Relaxed structures from a DFT study of Si on Hf's site near the interface of amorphous HfO2 on amorphous InGaZn4O7

They can include metastable forms and reference structures, such as a clean host or a free molecule. Learned potentials proposed many of the starting structures, and made any amorphous part.

A periodic cell (Ga22Hf79In22O314SiZn88), relaxed in HSE06:
526
Lattice="11 11 0 -11 11 0 0 0 26.5684" pbc="T T T"
O 4.541 8.679 0.103
O 3.07 17.509 0.477
O 3.093 6.547 0.555
O 0.113 18.182 0.629
O 0.14 7.256 0.739
In 1.495 2.642 0.881
O -4.188 8.995 0.868
O 6.884 9.041 0.906
In 1.53 13.652 0.859
O -1.238 9.589 1.028
Zn -10.869 10.942 1.044
O -1.213 20.554 1
Zn -8.153 8.446 1.142
O -9.08 10.123 1.126
Zn 0.155 10.93 1.082
Zn -3.611 7.146 1.175
Zn 2.894 8.454 1.247
O 1.934 10.101 1.229
Zn -3.596 18.173 1.182
O -4.783 16.62 1.292
O 1.292 4.602 1.431
O -4.802 5.597 1.355
Zn -5.068 12.879 1.439
O 1.38 15.614 1.415
O -5.77 11.042 1.468
O 5.247 11.044 1.536
Zn 5.938 12.877 1.482
In -3.025 10.563 1.575
In 8.034 10.589 1.616
Zn 4.439 6.062 1.912
Zn 4.399 17.067 1.868
O -0.124 1.678 2.049
Zn -7.642 11.142 2.041
O -0.109 12.7 2.039
Zn 3.366 11.145 2.093
Zn -0.773 7.962 2.309
O -3.184 12.492 2.292
Zn -0.775 18.938 2.257
Zn -5.451 9.225 2.411
Zn 5.59 9.217 2.448
O 7.834 12.496 2.35
O -8.362 12.914 2.475
O 2.649 12.931 2.473
O -5.617 14.312 2.604
O -2.089 4.181 2.74
Zn -4.065 4.44 2.748
O -6.805 7.917 2.679
O 5.45 14.268 2.713
O -2.111 15.169 2.71
Zn -4.087 15.43 2.706
Ga -1.686 2.425 2.824
O -2.546 7.292 2.85
O 4.261 7.897 2.766
Ga -1.698 13.41 2.783
O -2.534 18.289 2.84
Zn 1.473 5.237 3.202
Zn 1.482 16.244 3.197
O 3.46 5.519 3.597
O -3.956 9.98 3.559
O 7.069 9.991 3.591
O 3.467 16.529 3.58
Zn 1.004 1.886 3.739
Zn 0.999 12.897 3.73
In -7.272 14.277 3.748
O 0.111 17.519 3.711
O 0.114 6.496 3.777
In 3.733 14.279 3.758
O -7.041 10.589 3.914
O -0.68 9.172 4.005
O 3.962 10.598 3.958
O -0.684 20.185 3.98
In -1.965 5.739 4.191
In -1.98 16.728 4.166
O 1.724 3.587 4.423
Ga 3.729 7.198 4.441
Zn -5.251 11.24 4.366
Zn 5.753 11.244 4.389
O 1.721 14.599 4.412
Ga 3.732 18.225 4.383
O -1.033 1.892 4.538
Zn -2.8 8.702 4.462
Zn 8.224 8.713 4.482
O -1.054 12.885 4.509
O 2.223 8.361 4.631
O -3.943 15.899 4.639
O 2.217 19.364 4.614
O -3.914 4.896 4.677
Zn -0.85 10.957 4.743
Zn 10.148 10.959 4.754
Ga 0.435 18.942 4.837
Ga 0.444 7.936 4.87
O -6.024 13.088 5.035
Ga -8.248 10.077 5.144
O -9.708 11.342 5.093
O 1.29 11.346 5.096
O 4.952 13.086 5.079
Ga 2.749 10.072 5.169
Zn -4.674 14.38 5.498
Zn 6.316 14.374 5.494
O -5.931 7.464 5.591
O -2.758 7.22 5.719
O 5.052 7.434 5.665
O -2.757 18.206 5.704
Zn 0.966 4.657 5.935
O -1.024 4.944 5.918
Zn 0.959 15.644 5.934
O -1.027 15.938 5.883
Zn -1.483 3.05 6.138
Zn -4.52 6.17 6.094
O -2.113 10.434 6.116
O 8.885 10.419 6.122
Zn -1.484 14.041 6.109
Zn -4.514 17.156 6.103
O -4.995 10.871 6.346
O 6.003 10.859 6.37
O 2.212 5.994 6.485
O 2.196 16.982 6.486
O 0.035 7.919 6.641
O 0.027 18.91 6.608
Ga 1.169 1.343 6.671
Zn -5.652 9.009 6.746
Ga 1.17 12.328 6.683
O -3.272 13.422 6.745
Zn 5.342 9.002 6.777
O -7.627 9.649 6.842
Zn -6.365 12.29 6.763
Zn 4.631 12.274 6.793
O 7.728 13.414 6.756
O 0.411 2.964 6.944
O 3.361 9.64 6.872
Ga -3.342 11.515 6.943
O 0.399 13.947 6.932
O -5.67 15.522 6.91
O 5.338 15.545 6.912
Ga 7.66 11.505 6.955
In -1.581 17.546 7.347
In -1.579 6.549 7.362
Zn -0.878 9.547 7.379
O -8.175 12.183 7.445
Zn -0.855 20.543 7.377
Zn 3.655 5.243 7.519
O 2.819 12.173 7.472
Zn 3.647 16.231 7.501
O 0.134 0.237 7.719
Zn 1.826 7.459 7.736
O 0.157 11.21 7.738
Zn 1.817 18.461 7.715
O -3.375 5.492 8.032
O -3.395 16.503 8.009
O -4.686 8.317 8.337
O 6.315 8.318 8.369
Ga -8.354 10.426 8.447
In -4.446 14.638 8.433
In 6.56 14.633 8.428
Ga 2.646 10.416 8.481
O -5.767 12.997 8.495
O 5.233 12.997 8.518
Zn 0.629 3.874 8.738
O -3.309 11.227 8.744
Zn 0.623 14.858 8.729
O -0.334 16.555 8.738
O -0.301 5.589 8.758
O -1.632 8.365 8.776
O 7.682 11.226 8.758
O -1.625 19.366 8.766
O 1.469 20.028 8.835
O 3.491 6.835 8.921
O 1.492 9.004 8.89
O 2.584 15.083 8.945
O 3.478 17.842 8.899
O 2.587 4.098 8.965
Zn -7.697 13.308 9.216
Zn 3.302 13.298 9.234
Zn -6.394 8.32 9.438
Ga 0.23 0.882 9.451
Zn 4.607 8.316 9.483
Ga 0.244 11.867 9.466
In -4.286 6.413 9.634
O -6.827 10.215 9.582
O 4.183 10.211 9.616
Zn -5.284 11.501 9.597
Zn 5.726 11.5 9.623
In -4.289 17.423 9.629
O -0.341 2.551 9.794
In -3.327 9.303 9.802
In 7.686 9.306 9.807
O -8.977 11.702 9.84
O -0.326 13.536 9.803
O 2.031 11.689 9.874
O -5.648 15.846 10.065
O 5.345 15.842 10.054
In -0.071 8.896 10.316
In -0.063 19.917 10.309
O -0.886 10.819 10.403
O 10.101 10.841 10.402
Zn -2.771 12.304 10.435
O -3.653 14.072 10.401
O 7.35 14.069 10.404
In 3.311 5.448 10.498
Ga -0.751 5.888 10.487
Zn 8.236 12.303 10.453
In 3.299 16.447 10.464
Ga -0.751 16.889 10.472
O -4.972 7.949 10.836
O -2.594 6.076 10.9
O 6.044 7.946 10.87
O -2.595 17.081 10.885
O -6.942 13.032 11.043
O 0.467 7.093 11.14
O -4.131 10.936 11.07
O 6.882 10.931 11.099
O 4.06 13.019 11.065
O 0.498 18.088 11.061
Zn -5.445 14.283 11.377
Zn 5.556 14.281 11.364
O -2.104 8.827 11.497
In -7.702 10.915 11.512
In 3.321 10.904 11.549
O -2.086 19.826 11.49
Zn -2.597 4.21 11.627
Zn -2.604 15.223 11.619
O -0.603 4.499 11.701
O -0.609 15.5 11.695
Zn -0.29 2.567 11.753
Zn -0.286 13.568 11.763
O -9.433 9.72 11.905
O 1.594 9.723 11.968
O 2.27 4.554 12.102
O 3.694 6.855 12.096
O 2.255 15.54 12.054
O 3.69 17.828 12.089
Zn 2.033 7.873 12.233
Zn 2.029 18.874 12.182
Zn -1.593 10.565 12.253
Zn 9.386 10.568 12.264
O -1.957 12.532 12.301
O 9.042 12.54 12.33
Zn -8.293 13.616 12.371
Zn 2.684 13.611 12.355
Ga -5.863 7.89 12.541
Zn -2.687 7.342 12.568
Ga 5.151 7.885 12.574
O -6.32 9.669 12.553
O 4.706 9.667 12.616
Zn -2.717 18.354 12.555
O 0.995 1.734 12.885
Zn -4.672 10.737 12.913
O 0.983 12.725 12.921
Zn 6.367 10.722 12.957
Zn 0.52 5.381 13.085
Zn 0.534 16.365 13.07
O -5.9 14.941 13.186
O 5.109 14.954 13.165
O -4.473 6.995 13.39
O 6.522 6.98 13.432
O -7.309 11.841 13.436
O -2.861 4.041 13.542
O 3.671 11.83 13.48
O -2.864 15.032 13.534
Zn 3.434 16.035 13.597
Zn 3.419 5.009 13.678
Zn -9.97 10.745 13.655
Zn 1.051 10.735 13.696
O 1.391 7.019 13.848
O -4.489 12.561 13.768
O 6.502 12.563 13.784
O 1.367 18.029 13.781
Zn -4.535 5.054 13.912
O -1.473 6.579 13.92
O -0.809 9.876 13.882
Ga -2.761 13.213 13.883
Ga 8.232 13.216 13.917
O -1.476 17.585 13.868
O -0.822 20.876 13.887
Zn -4.552 16.031 13.951
O 7.189 9.523 14.271
O -3.864 9.584 14.266
O 2.881 14.111 14.342
O 2.884 3.089 14.38
Zn -0.253 8.025 14.365
Zn -0.272 19.022 14.354
O -0.16 4.164 14.569
Zn -6.971 10.179 14.585
Zn 4.04 10.166 14.62
Hf -6.241 13.145 14.645
Hf 4.744 13.18 14.636
O -0.111 15.148 14.584
O -6.513 8.134 14.692
O 4.484 8.125 14.782
O -8.839 9.59 14.845
Hf 1.02 2.555 14.901
O 2.169 9.589 14.944
Hf 1.059 13.543 14.92
O -1.68 12.457 15.169
O 9.327 12.481 15.214
Hf -1.777 5.128 15.343
Hf -2.279 10.324 15.337
Hf -1.761 16.143 15.296
Hf 8.753 10.229 15.396
O 3.044 16.651 15.406
Hf 2.56 18.612 15.437
O 3.107 5.646 15.503
Hf 2.581 7.59 15.518
Hf -4.56 7.817 15.482
Hf 6.51 7.787 15.536
O -10.036 11.713 15.505
O -3.775 5.865 15.568
O 0.966 11.707 15.573
O -3.766 16.809 15.58
O -2.591 8.32 16.037
O -6.27 11.609 16.007
O 4.713 11.681 16.032
O 5.013 14.704 16.02
O -5.964 14.61 16.067
O -2.554 19.28 16.149
O -2.959 3.649 16.165
O 0.6 7.899 16.23
O -2.836 14.649 16.22
O 0.638 18.863 16.172
O -3.505 11.449 16.506
O 7.479 11.415 16.457
O -0.817 9.947 16.646
O 1.649 3.253 16.664
O 1.771 14.135 16.727
O -0.754 20.895 16.666
Hf -9.702 10.177 16.828
O -5.665 6.586 16.945
Hf 1.255 10.13 16.854
O -5.139 9.08 16.995
O 5.871 9.15 16.983
O -1.208 16.934 17.028
Hf 3.367 4.348 17.092
O -1.268 5.967 17.14
O 5.507 6.639 17.071
Hf 3.274 15.511 17.078
O -8.078 8.739 17.153
Hf -4.519 4.742 17.268
O 2.911 8.663 17.272
Hf -2.315 12.997 17.315
Hf 8.679 12.958 17.273
Hf -1.111 8.004 17.378
Hf -4.359 15.732 17.406
Hf -0.883 18.92 17.508
Hf -5.166 11.048 17.636
Hf 5.833 11.106 17.616
O -0.842 3.34 17.862
O -9.102 11.614 18.012
O 1.902 11.513 18.103
O -0.757 14.41 18.081
Hf -6.532 7.929 18.173
Hf 4.61 8.017 18.223
O 2.904 17.187 18.203
O -0.833 0.932 18.292
O 3.025 6.089 18.25
O -0.825 11.929 18.302
Hf 0.929 2.261 18.434
O -3.69 13.944 18.422
O 4.833 15.267 18.423
Hf 0.903 13.177 18.465
O 7.495 14.202 18.478
O -6.042 15.312 18.474
O -3.501 5.891 18.685
O 0.245 9.109 18.724
O -3.241 16.802 18.72
O 0.463 20.231 18.651
O 2.618 3.344 18.832
O -2.4 8.697 18.841
O 7.59 11.579 18.881
Hf -1.843 4.703 19.041
O -6.262 9.878 18.968
O 4.803 9.946 18.989
O -3.425 11.414 18.957
O 2.292 14.758 19.024
O -2.196 19.734 18.954
Hf -1.404 16.055 19.148
O 0.137 17.645 19.132
O -5.864 12.467 19.185
O 5.152 12.533 19.183
Hf -1.66 10.571 19.626
Hf 9.354 10.665 19.621
Si 2.576 6.182 19.799
O -5.411 7.4 19.832
O 1.027 6.668 19.944
O 5.839 7.547 19.863
Hf 1.815 16.66 19.931
Hf -6.768 14.175 19.985
Hf 4.159 14.23 20.014
O -0.107 4.354 20.237
Hf -3.348 7.558 20.198
O 3.239 7.663 20.256
Hf 1.168 8.819 20.427
Hf -3.724 13.049 20.406
Hf 7.197 13.095 20.441
Hf -3.211 18.743 20.376
Hf 1.151 19.884 20.428
O 0.767 1.94 20.482
O -1.781 6.395 20.496
O 0.716 12.955 20.492
O -2.272 14.645 20.47
O 2.752 18.54 20.523
Hf -6.523 10.988 20.585
Hf 4.447 11.034 20.586
O -2.457 3.681 20.659
O -8.499 10.314 20.72
O 2.505 10.284 20.739
O 0.022 15.643 20.734
O 3.22 5.02 20.757
O -1.942 12.142 20.878
O 9.007 12.201 20.881
O -1.924 17.386 20.911
O -0.078 10.335 21.058
O -5.083 14.484 21.081
O 5.817 14.527 21.064
O 3.341 15.821 21.053
O -0.105 21.403 21.054
O 3.38 12.68 21.174
O -2.647 9.421 21.264
O 8.341 9.56 21.34
O -7.533 12.664 21.256
O -4.715 11.49 21.421
O 6.247 11.543 21.415
Hf -0.827 2.752 21.488
Hf -0.154 5.838 21.584
Hf -0.843 13.749 21.557
Hf -6.332 7.399 21.677
Hf 4.835 7.552 21.708
O -6.081 9.437 21.825
Hf -9.304 11.791 21.911
Hf 1.656 11.768 21.932
O 4.867 9.576 21.951
O 0.058 8.003 22.06
O 0.002 19.034 22.059
O -4.227 7.694 22.166
O 6.792 7.885 22.288
O 1.428 17.004 22.303
O 5.159 5.705 22.433
O 1.656 6.114 22.436
Hf -0.692 16.891 22.41
Hf -4.208 9.909 22.599
O -3.287 13.544 22.667
O 7.555 13.497 22.696
O 5.034 16.729 22.712
O -0.615 4.284 22.823
Hf 6.721 10.102 22.766
O -0.061 1.329 22.926
O 1.625 14.189 22.873
O 1.897 3.38 22.978
Hf 3.17 4.84 23
Hf -0.929 9.93 22.982
O -0.126 12.161 22.967
Hf 6.38 15.107 23.035
Hf -4.458 15.176 22.953
Hf 2.948 15.617 23.03
Hf -0.954 20.965 22.958
O 1.457 9.825 23.142
O -9.574 9.85 23.127
O -0.78 15.01 23.196
O 3.624 7.677 23.348
O -2.884 16.617 23.321
O -7.435 7.824 23.357
O -3.074 5.434 23.503
O -2.632 10.927 23.493
Hf 1.554 18.764 23.497
Hf 1.553 7.774 23.595
O 8.403 10.986 23.567
O 4.495 14.361 23.582
O -6.293 14.512 23.67
O -2.029 8.386 23.929
O 2.426 12.015 23.877
O -8.611 12.056 23.875
O -2.004 19.392 23.89
Hf -3.657 7.178 24.282
O 5.8 11.62 24.296
O -5.238 11.691 24.298
Hf -3.644 18.224 24.289
O -4.798 8.955 24.434
Hf 0.695 2.618 24.483
Zn -1.677 4.412 24.523
O 6.193 8.965 24.54
Hf 0.55 13.51 24.523
O 0.007 17.768 24.534
Hf -3.24 12.535 24.58
Hf 7.795 12.652 24.627
O 2.543 16.83 24.657
O 2.686 5.785 24.771
O 0.172 6.927 24.798
O -1.424 2.458 24.874
Hf -6.892 12.98 24.889
O -0.243 20.891 24.935
O -0.181 9.837 24.954
Hf 4.092 12.945 24.964
O 6.932 14.495 24.964
O -3.729 14.659 24.957
Zn -1.824 15.135 24.953
O 5.755 6.181 25.134
O -1.432 13.127 25.085
Hf -9.142 10.524 25.181
Hf 1.896 10.512 25.178
O -5.262 6.231 25.294
Hf -6.962 7.242 25.291
Hf 4.081 7.29 25.364
O 2.277 8.518 25.375
O 2.031 19.445 25.369
O 0.142 4.312 25.54
O 2.406 14.059 25.552
O 2.479 3.001 25.668
O 0.029 15.193 25.712
Hf -1.007 8.218 25.847
O -7.277 11.129 25.795
O 3.754 11.102 25.847
Hf -0.969 19.212 25.767
O -2.621 7.018 26.044
Hf -5.365 10.282 25.978
O -2.615 18.076 26.04
O 0.791 1.079 26.06
Hf 5.677 10.292 26.075
O 0.869 12.044 26.114
Zn -5.007 15.472 26.233
Hf 1.227 5.806 26.341
O -3.617 11.402 26.275
O 7.395 11.502 26.339
Zn 5.93 15.462 26.313
Hf 1.195 16.743 26.295
O -5.806 13.697 26.397
O -6.568 8.706 26.516
O 4.986 13.721 26.548
